Simulation summary

PBEsol predicts that a neutral mercury monovacancy in HgBa in Pm-3m (32-atom cell) has an electronic DOS in a window of about ±0.4 eV centered on the Fermi energy of 0.716 states/eV per atom.
r2SCAN predicts that a boron-for-nitrogen substitution (site 1 of 2) in Ti5C2N3 in C2/m (16.7% B) has an electronic DOS in a window of about ±0.4 eV centered on the Fermi energy of 0.289 states/eV per atom.
r2SCAN gives Ni4CoFe3B4 in Amm2 an electronic DOS in a window of about ±0.4 eV centered on the Fermi energy of 0.584 states/eV per atom, an electron spin polarization in an energy window around EF of -42.47 %, a highest spin magnetic moment among all atomic sites of 2.598 μ_B and a mixing energy relative to FeNiB and CoNiB in the Fmmm structure of -10.04 meV atom⁻¹.
BLYP gives a neutral chlorine monovacancy in ZrBrCl in P4/nmm (24-atom cell) (remark: doubtful) an electronic DOS in a window of about ±0.4 eV centered on the Fermi energy of 1.050 states/eV per atom.
r2SCAN predicts that a neutral tantalum monovacancy in Ru2TaTi in Fm-3m (32-atom cell) (remark: doubtful) has an electronic DOS in a window of about ±0.4 eV centered on the Fermi energy of 0.434 states/eV per atom.
LDA (VWN) predicts that ReMoS4 in Pmmn has an electronic DOS in a window of about ±0.4 eV centered on the Fermi energy of 0.410 states/eV per atom.
r2SCAN+rVV10 gives Mo2AlW3N6 in Cm an electronic DOS in a window of about ±0.4 eV centered on the Fermi energy of 0.300 states/eV per atom.
PBE gives InSb in Cmcm an electronic DOS in a window of about ±0.4 eV centered on the Fermi energy of 0.408 states/eV per atom.
optB88-vdW predicts that a neutral nickel monovacancy in CaF2-type NiSi2 (24-atom cell) has an electronic DOS in a window of about ±0.4 eV centered on the Fermi energy of 0.281 states/eV per atom.
vdW-DF-C09 gives a palladium-for-copper substitution in CuCoSi4 in R-3m (1 in 4) an electronic DOS in a window of about ±0.4 eV centered on the Fermi energy of 0.288 states/eV per atom.
r2SCAN predicts that a neutral O interstitial in NiAs-type SnCu in P63/mmc (32-atom cell) has an electronic DOS in a window of about ±0.4 eV centered on the Fermi energy of 0.301 states/eV per atom.
PBEsol gives Mn2P in P-62m an electronic DOS in a window of about ±0.4 eV centered on the Fermi energy of 0.901 states/eV per atom, an electron spin polarization in an energy window around EF of 26.22 % and a highest spin magnetic moment among all atomic sites of 2.681 μ_B. In experiments on it, the ordered moment is 0.02 μB (hexagonal, for Mn, 4.2 K, Mn I site).